With DFT-PBEsol, we obtain for the (110) surface of CsTlClBr in P4mm (6.9 Å film) (remark: doubtful: it includes the strain energy of another functional's geometry) a surface formation energy of 0.07 J m-2.
With DFT (LDA), we obtain for the (112̄0) facet of ordered CuIn₀.₅Ga₀.₅O₂ in P3̄m1, no. 164 (7.8 Å thick film) (remark: doubtful: it includes the strain energy of another functional's geometry) a surface formation energy of 1.01 J m-2.